Computed values

We ran r2SCAN meta-GGA on Ba5In5Sn (space group P-6m2) and found that its first-neighbor distance r(In–In) is 2.98 Å, its Ba–In nearest-neighbor distance is 3.50 Å and its Ba–Sn nearest-neighbor distance is 3.65 Å. We ran r2SCAN meta-GGA on LaPdPt2Al2 (space group P-3m1) and found that its elastic stiffness constant C11 is 209 GPa, its elastic stiffness constant C12 is 98.9 GPa, its elastic stiffness constant C13 is 92.4 GPa, its elastic stiffness constant C33 is 149 GPa, its elastic stiffness constant C44 is 32.8 GPa and its elastic stiffness constant C14 is 6.8 GPa. We ran r2SCAN+SOC on Mn2Rh3Sn (space group Cmmm) and found that its MAE per unit volume is 0.24 MJ/m³, its magnetic anisotropy energy (MAE) is 0.066 meV per magnetic atom, its μ₀H_a is 0.49 T, its magnetic hardness parameter is 0.45, its theoretical (BH)_max is 286 kJ/m³ and its spin part of the magnetisation is 1.22 T. When C10H8IN3NiO (space group C2/m, monoclinic) is calculated with r2SCAN+rVV10, the magnitude of the O quadrupole coupling constant is 5.09 MHz, the highest nuclear quadrupole resonance frequency of oxygen is 1.49 MHz, the Vzz(I) is 41.7 ×10²¹ V/m², the I quadrupolar asymmetry parameter ηQ is 0.05, the magnitude of the I quadrupole coupling constant is 693 MHz and the highest nuclear quadrupole resonance frequency of iodine is 208 MHz. When Br7Fe2Na2 (space group P1, triclinic) is calculated with r2SCAN+U+rVV10, the volume is 30.3 Å^3/atom. We ran r2SCAN+rVV10 on PtS4V (space group P1, triclinic) and found that its elastic stiffness constant C45 is -1.9 GPa, its elastic stiffness constant C46 is 1.2 GPa and its elastic stiffness constant C56 is 0.5 GPa. When F3NbO (space group Aem2, orthorhombic) is calculated with r2SCAN+rVV10, the band gap pressure coefficient is -28.3 meV/GPa, the calculated slope of Eg versus the natural logarithm of volume is 1.05 eV, the calculated volume deformation potential of the minimum direct band gap is 0.94 eV and the K is 37.2 GPa. We ran r2SCAN+U on CeO9Rb3U2 (space group P3m1, trigonal) and found that its enthalpy of formation is -3.08 eV/atom. When Al3CaPd4 (space group R-3m, rhombohedral) is calculated with r2SCAN meta-GGA, the ε″ (interband, 3 eV) is 4.8 and the ε″ (interband, 5 eV) is 5.1. When InIrNSr2 (space group P4/mmm, tetragonal) is calculated with r2SCAN meta-GGA, the unscreened plasma frequency is 4.98 eV, the root mean square (RMS) electron velocity on the Fermi surface is 6.06 ×10⁵ m/s, the product of electrical resistivity ρ and carrier mean free path λ is 13.1 ×10⁻¹⁶ Ω m², the plasma frequency along the direction where it is lowest is 4.67 eV, the ωp,max is 5.56 eV and the ρ0λ along the best axis is 10.4 ×10⁻¹⁶ Ω m². When Al2LaZn2 (space group I4/mmm, tetragonal) is calculated with r2SCAN meta-GGA, the Al 3p orbital occupancy per atom is 2.6 and the normalized first moment of the occupied Al 3p projected density of states about EF is -2.94 eV. We ran r2SCAN+rVV10 on LuMgRbSe3 (space group Cmcm, orthorhombic) and found that its E_above_hull is 38 meV/atom, its cohesive energy (E_coh) is 4.32 eV/atom and its density is 5.08 g cm⁻³. When Cr2Mo2V3 (space group C2/m, monoclinic) is calculated with r2SCAN meta-GGA, the average Bader charge of V is 0.53 e, the average Bader charge of Mo is -0.70 e and the average Bader charge of Cr is -0.10 e. When Bi2Rh2O7 (space group Fd-3m) is calculated with r2SCAN meta-GGA, the volume is 12.3 Å^3/atom. We ran r2SCAN meta-GGA on F6IrSr (space group C2/m, monoclinic) and found that its electron effective mass m* is 23.00 m₀. We ran r2SCAN+rVV10 shifted to the HSE06 gap on La2Te3 (space group Pnma) and found that its n (E ∥ a, λ = 589 nm) is 3.39, its refractive index for 589 nm light polarised parallel to the b-axis is 3.41 and its refractive index at 589 nm for light polarized along c is 3.50. We ran r2SCAN meta-GGA on Cr7Al45 (space group C2/m) and found that its magnetization M is 0.00 μ_B/atom. When O24P6Sb3V (space group P1, triclinic) is calculated with r2SCAN+U, the ΔE to next VB (same spin) is 0.00 eV and the energy spacing ΔE between the α- and β-spin valence-band tops is 2.17 eV. When LaGa4 (space group Imma) is calculated with r2SCAN meta-GGA, the incompressibility is 68 GPa. We ran r2SCAN meta-GGA on MgSc2Y3 (space group P4/mmm, tetragonal) and found that its bare Drude plasma energy is 2.27 eV, its smallest eigenvalue of the unscreened plasma frequency tensor is 1.67 eV, its energy of the lowest plasmon mode is 12.11 eV, its solar energy absorption of an opaque layer is 45 %, its T_vis of a 10 nm film is 29 % and its hyperbolic bandwidth is 0.00 eV. When NbTiZn4 (space group Pmmm, orthorhombic) is calculated with r2SCAN meta-GGA, the ρλ figure of merit along the worst transport axis is 30.4 ×10⁻¹⁶ Ω m². When the 121Sb nuclear gamma resonance (NGR) spectrum of K2PdSb2 (space group Cmcm, orthorhombic) is calculated with r2SCAN+rVV10, the antimony isomer shift referenced to InSb is -0.04 mm/s, the nuclear quadrupole coupling constant of antimony is -9.96 mm/s, the Vzz(Sb) is 22.7 ×10²¹ V/m² and the Sb quadrupolar asymmetry parameter ηQ is 0.05. When B2 LuMg (space group Pm-3m) is calculated with r2SCAN meta-GGA, the elastic shear modulus is 29.8 GPa, the modulus of elasticity is 74.0 GPa, the Poisson's ratio ν is 0.24, the density is 6.44 g cm⁻³, the K is 47.7 GPa and the universal anisotropy is 3.2. We ran HSE06 hybrid DFT on CuC10N2H8Cl4 (space group P-1, triclinic) and found that its size of the largest magnetic moment inside any copper atomic sphere is 0.69 Bohr magnetons.